| compound | case | theory | remark | result |
|---|---|---|---|---|
| H-passivated Si(100)-2×1 with each dimer atom bonded to one H | reaction Ru(tmm)(CO)3 → Ru(tmm)(CO)2* + CO (Ru(tmm)(CO)3 = tricarbonyl(trimethylenemethane)ruthenium), 1.18 nm² supercell, gas pressure 10 Pa | transition-state theory on optB88-vdW//r²SCAN+rVV10 | r2SCAN+rVV10 missed its lab check on sticking probabilities; with estimated vibrations | Arrhenius activation energy of the reaction from the adsorbed state at 250 °C 1.57 eV; decadic logarithm of the rate coefficient in s⁻¹ for reaction out of the adsorbed state at 250 °C -1.3; log10(k_−1/s⁻¹) for the reverse step at 250 °C 4.2; decadic logarithm of the reaction probability per incident molecule at 250 °C -14.3 |
| model SiOCH: methylated a-SiO2, 2.8 Si-CH3 nm⁻², 1.4 OH nm⁻² | reaction O-H* + Ru(EtCp)2 → O-Ru(EtCp)* + EtCpH (Ru(EtCp)2 = bis(ethylcyclopentadienyl)ruthenium) at a full inhibitor layer of 1,3-diisopropylimidazol-2-ylidene (bound by IiPr + H* → C9H17N2*; 0.7 per nm²), 1.45 nm² supercell, gas pressure 10 Pa | transition-state theory on HSE06-D3(BJ)//r²SCAN+rVV10 | not checked against measurements; one patch of a glass that a learned potential made; the slab may have a lower form; with estimated vibrations | Arrhenius activation energy of the reaction from the adsorbed state at 250 °C 2.99 eV; decadic logarithm of the rate coefficient in s⁻¹ for reaction out of the adsorbed state at 250 °C -15.6; log10(k_−1/s⁻¹) for the reverse step at 250 °C 8.6; kB T² d ln k_des/dT for the gaseous product at 250 °C 1.08 eV; base-10 logarithm of the product desorption rate constant in s⁻¹ at 250 °C 8.8; decadic logarithm of the reaction probability per incident molecule at 250 °C -26.5 |
| bare Ru(0001) | reaction RuCpEt(CO)2 → C9H9O2Ru* + H* (by C-H scission; RuCpEt(CO)2 = dicarbonyl(cyclopentadienyl)(ethyl)ruthenium) at a full inhibitor layer of butanethiol (bound by BuSH → C4H9S* + ½ H2; 5.7 per nm²), 1.57 nm² cell, gas at 10 Pa | transition-state theory on r²SCAN+rVV10 | not checked against measurements; from a constrained structure, not a true saddle; the inhibitors move aside, over an unknown barrier; with estimated vibrations | Arrhenius activation energy of the reaction from the adsorbed state at 250 °C 4.92 eV; log10 of the pre-exponential factor for the reaction from the adsorbed state in s⁻¹ at 250 °C 11.0; decadic logarithm of the rate coefficient in s⁻¹ for reaction out of the adsorbed state at 250 °C -36.4; decadic logarithm of the reaction probability per incident molecule at 250 °C -51.4 |
| clean Mo(110) | reaction [C2H5O]* + Mo(CO)6 → [C2H5O]Mo(CO)5* + CO at a full inhibitor layer of ethanol (bound by EtOH → C2H5O* + ½ H2; 5.9 per nm²), 1.54 nm² supercell, gas pressure 10 Pa | transition-state theory on optB88-vdW//r²SCAN+rVV10 | not checked against measurements; from a constrained structure, not a true saddle; the top may be a constrained point on the way into the layer; with estimated vibrations | Arrhenius activation energy of the reaction from the adsorbed state at 250 °C 2.03 eV; decadic logarithm of the rate coefficient in s⁻¹ for reaction out of the adsorbed state at 250 °C -10.2; log10(k_−1/s⁻¹) for the reverse step at 250 °C -6.7; decadic logarithm of the reaction probability per incident molecule at 250 °C -22.2 |
| bare Cu(111) | reaction Hf(NEtMe)4 → C12H31HfN4* + H* (by C-H scission; Hf(NEtMe)4 = tetrakis(ethylmethylamido)hafnium) at a full inhibitor layer of butylphosphonic acid (bound by BuPO3H2 → PC4H10O3* + ½ H2; 5.4 per nm²), 1.48 nm² cell, gas at 10 Pa | transition-state theory on optB88-vdW//r²SCAN+rVV10 | not checked against measurements; a surface atom is drawn up, over an unknown barrier; from a constrained structure, not a true saddle; with estimated vibrations | Arrhenius activation energy of the reaction from the adsorbed state at 250 °C 3.47 eV; decadic logarithm of the rate coefficient in s⁻¹ for reaction out of the adsorbed state at 250 °C -21.0; decadic logarithm of the reaction probability per incident molecule at 250 °C -34.6 |
| amorphous HfO2 with 6.7 OH/nm² | reaction O-H* + AlMe2(OiPr) → O-AlMe2* + iPrOH (AlMe2(OiPr) = isopropoxodimethylaluminium), 1.19 nm² supercell, gas pressure 10 Pa | transition-state theory on ωB97M-V//r²SCAN+rVV10 | r2SCAN+rVV10 missed its lab check on sticking probabilities; includes a rearrangement of the surface; one patch of a glass that a learned potential made | Arrhenius activation energy of the reaction from the adsorbed state at 250 °C 0.62 eV; decadic logarithm of the rate coefficient in s⁻¹ for reaction out of the adsorbed state at 250 °C 6.9 |
| amorphous Si3N4, surface groups: 4.3 NH2/nm² + 4.3 NH/nm² | reaction N-H* + Ru(EtCp)(NC4H4) → N-Ru(EtCp)* + pyrrole (Ru(EtCp)(NC4H4) = (ethylcyclopentadienyl)(pyrrolyl)ruthenium) at a full inhibitor layer of acetic acid (bound by AcOH + NH2* → C2H3O2* + NH3; 4.3 per nm²), less one molecule per cell,, 1.16 nm² supercell, gas pressure 10 Pa | transition-state theory on optB88-vdW//r²SCAN+rVV10 | not checked against measurements; its edge-sharing tetrahedra may be unusually reactive; one patch of a glass that a learned potential made; the slab has a lower form; with estimated vibrations | Arrhenius activation energy of the reaction from the adsorbed state at 250 °C 1.95 eV; decadic logarithm of the rate coefficient in s⁻¹ for reaction out of the adsorbed state at 250 °C -6.6; log10(k_−1/s⁻¹) for the reverse step at 250 °C 12.9; kB T² d ln k_des/dT for the gaseous product at 250 °C 1.02 eV; base-10 logarithm of the product desorption rate constant in s⁻¹ at 250 °C 8.8; decadic logarithm of the reaction probability per incident molecule at 250 °C -17.7 |
| bare TiN(100) | reaction [C4H9S]* + HfCl4 → Cl* + [C4H9S]HfCl3 at a full inhibitor layer of butanethiol (bound by BuSH → C4H9S* + ½ H2; 5.6 per nm²), less one molecule per cell,, 1.78 nm² cell, gas at 10 Pa | transition-state theory on optB88-vdW//r²SCAN+rVV10 | not checked against measurements; from a constrained structure, not a true saddle; the constraint may raise the top; the products lie above the transition state; the reference layer relaxed to a lower form; with estimated vibrations | Arrhenius activation energy of the reaction from the adsorbed state at 250 °C 0.99 eV; decadic logarithm of the rate coefficient in s⁻¹ for reaction out of the adsorbed state at 250 °C 2.1; decadic logarithm of the reaction probability per incident molecule at 250 °C -11.2 |
| amorphous Al2O3 with 7.2 OH/nm² | reaction O-H* + MoO2Cl2 → O-MoO2Cl* + HCl at a full inhibitor layer of 1,2,4-triazole (bound by triazole + OH* → C2H2N3* + H2O; 2.7 per nm²), less one molecule per cell,, 1.11 nm² supercell, gas pressure 10 Pa | transition-state theory on HSE06-D3(BJ)//r²SCAN+rVV10 | not checked against measurements; one patch of a glass that a learned potential made; the slab has a lower form; with estimated vibrations | Arrhenius activation energy of the reaction from the adsorbed state at 400 °C 0.71 eV; decadic logarithm of the rate coefficient in s⁻¹ for reaction out of the adsorbed state at 400 °C 7.9; decadic logarithm of the reaction probability per incident molecule at 400 °C 0.0 |
| amorphous Ta2O5 with 4.7 OH/nm² | reaction O-H* + SiMe3(NMe2) → O-SiMe3* + HNMe2 (SiMe3(NMe2) = (dimethylamino)trimethylsilane), 1.27 nm² supercell, gas pressure 10 Pa | transition-state theory on optB88-vdW//r²SCAN+rVV10 | r2SCAN+rVV10 missed its lab check on sticking probabilities; a lower path may exist; one patch of a glass that a learned potential made; the slab has a lower form; with estimated vibrations | Arrhenius activation energy of the reaction from the adsorbed state at 250 °C 0.57 eV; decadic logarithm of the rate coefficient in s⁻¹ for reaction out of the adsorbed state at 250 °C 9.1; log10(k_−1/s⁻¹) for the reverse step at 250 °C 4.7; decadic logarithm of the reaction probability per incident molecule at 250 °C 0.0 |
| 2×1 reconstruction of the Si0.5Ge0.5 (100) surface terminated with one chlorine per dimerized atom | reaction Cl* + Si2H6 → H* + SiH2(SiH3)Cl, 1.22 nm² supercell, gas pressure 10 Pa | transition-state theory on ωB97M-V//r²SCAN+rVV10 | r2SCAN+rVV10 missed its lab check on sticking probabilities; a lower path may exist; a lower, reacted state exists; one random arrangement of the alloy | Arrhenius activation energy of the reaction from the adsorbed state at 250 °C 1.49 eV; decadic logarithm of the rate coefficient in s⁻¹ for reaction out of the adsorbed state at 250 °C -3.3; log10(k_−1/s⁻¹) for the reverse step at 250 °C -2.7; decadic logarithm of the reaction probability per incident molecule at 250 °C -16.4 |
| amorphous TiO2 with 4.1 OH per nm² | reaction O-H* + Ru(EtCp)2 → O-Ru(EtCp)* + EtCpH (Ru(EtCp)2 = bis(ethylcyclopentadienyl)ruthenium) at a full inhibitor layer of acetylacetone (enol) (bound by Hacac + OH* → C5H7O2* + H2O; 2.0 per nm²), less one molecule per cell,, 1.46 nm² cell, gas at 10 Pa | transition-state theory on rev-vdW-DF2//r²SCAN+rVV10 | not checked against measurements; one patch of a glass that a learned potential made; with estimated vibrations | Arrhenius activation energy of the reaction from the adsorbed state at 250 °C 2.32 eV; decadic logarithm of the rate coefficient in s⁻¹ for reaction out of the adsorbed state at 250 °C -9.6; log10(k_−1/s⁻¹) for the reverse step at 250 °C 1.7; kB T² d ln k_des/dT for the gaseous product at 250 °C 0.89 eV; base-10 logarithm of the product desorption rate constant in s⁻¹ at 250 °C 9.7; decadic logarithm of the reaction probability per incident molecule at 250 °C -20.7 |
| clean W(110) | reaction Hf(MeCp)2Me(OMe) → Hf(MeCp)2(OMe)* + Me* (Hf(MeCp)2Me(OMe) = methoxo(methyl)bis(methylcyclopentadienyl)hafnium) at a full inhibitor layer of (dimethylamino)trimethylsilane (bound by SiMe3(NMe2) → SiC5H14N* + ½ H2; 2.0 per nm²), less one molecule per cell,, 1.48 nm² supercell, gas pressure 10 Pa | transition-state theory on r²SCAN+rVV10 | not checked against measurements; from a constrained structure, not a true saddle; with estimated vibrations | Arrhenius activation energy of the reaction from the adsorbed state at 250 °C 0.16 eV; log10 of the pre-exponential factor for the reaction from the adsorbed state in s⁻¹ at 250 °C 13.1; decadic logarithm of the rate coefficient in s⁻¹ for reaction out of the adsorbed state at 250 °C 11.5; log10(k_−1/s⁻¹) for the reverse step at 250 °C 8.0; log10 of the forward rate per site in s⁻¹ at 250 °C, ignoring the reverse reaction 4.1 |
| clean Pt(111) | reaction C5H14NSi* + H2O → SiMe3(NMe2) + OH* at a full inhibitor layer of (dimethylamino)trimethylsilane (bound by SiMe3(NMe2) → SiC5H14N* + ½ H2; 1.8 per nm²), 1.67 nm² supercell, gas pressure 10 Pa | transition-state theory on rev-vdW-DF2//r²SCAN+rVV10 | r2SCAN+rVV10 missed its lab check on layers' densities and losses | Arrhenius activation energy of the reaction from the adsorbed state at 250 °C 1.32 eV; decadic logarithm of the rate coefficient in s⁻¹ for reaction out of the adsorbed state at 250 °C -1.5; log10(k_−1/s⁻¹) for the reverse step at 250 °C 6.1; kB T² d ln k_des/dT for the gaseous product at 250 °C 0.86 eV; base-10 logarithm of the product desorption rate constant in s⁻¹ at 250 °C 10.6; decadic logarithm of the reaction probability per incident molecule at 250 °C -14.4 |
| wurtzite-type CoO(0001) surface with a bridging OH coverage of 5.7 nm⁻² (model of the native oxide of Co) | reaction O-H* + hexyne → O-(hexyne·H)* (hexyne = 3-hexyne), 1.40 nm² supercell, gas pressure 10 Pa | transition-state theory on rev-vdW-DF2//r²SCAN+rVV10 | this method missed its lab check on sticking probabilities; a lower path may exist; this method nearly closes the oxide's gap | Arrhenius activation energy of the reaction from the adsorbed state at 250 °C 0.23 eV; decadic logarithm of the rate coefficient in s⁻¹ for reaction out of the adsorbed state at 250 °C 8.8; log10(k_−1/s⁻¹) for the reverse step at 250 °C -1.8; decadic logarithm of the reaction probability per incident molecule at 250 °C -3.7 |